First-principles data

According to PBEsol+DMFT, a neutral Ni vacancy (V_Ni) (4-fold site) in tetragonal CuNi5Te8 (space group I-4m2, No. 119) (28-atom host supercell) has a max. long-lived d moment (PM state) of 0.111 μB and a largest instantaneous d-shell magnetic moment of 1.018 μB.

At the DFT-LDA level, a neutral Zn vacancy (V_Zn) (site 2 of 3) in tetragonal Au4Zn3In (space group P4/mmm, No. 123) (32-atom host supercell) shows a density of states within about 0.4 eV of the Fermi energy of 0.275 states/eV per atom.

At the PET-OMat-S (machine-learned potential) level, Y6CSe3S2 (space group C2/m) shows a cell volume per atom of 21.9 Å^3/atom.

Experiment gives Ni2Si (Pnma) a work function of 4.94 eV. According to GGA-PBEsol, the (100) facet of tetragonal Ni2Si (space group P4/nmm, No. 129) (5.1 Å thick layer) has a workfunction of 4.78 eV.

According to r²SCAN, Co-site Cu (Cu_Co) in orthorhombic Y2Co2Zn (space group Immm, No. 71) (1/12 substitution) (remark: doubtful) has an a of 4.162 Å, a b-axis lattice constant of 5.379 Å, a length of lattice vector c of 8.216 Å, a mean separation between the doped site and its nearest neighbour (NN) of 2.477 Å and a change in cell volume per atom of 1.818 %.

According to HSE, monoclinic Ga4B2N4AsP (space group Cm, No. 8) has a transverse sound velocity vt of the polycrystalline aggregate of 4.596 km/s and a Debye temperature ΘD from the average sound velocity of 665.4 K.

At the GGA-PBEsol level, Si-site Bi (Bi_Si) (next to 2 Co and 2 Ni) in tetragonal Co3NiSi8 (space group P4/mmm, No. 123) (1/32 substitution) shows a substitutional energy of 3.29 eV.

According to vdW-DF3-opt1, a neutral N vacancy (V_N) in rhombohedral Hf2CN (space group R3m, No. 160) (28-atom host supercell, chemical potentials taken from the elemental phases) (remark: doubtful: it includes the strain energy of another functional's geometry) has a formation energy of 4.63 eV.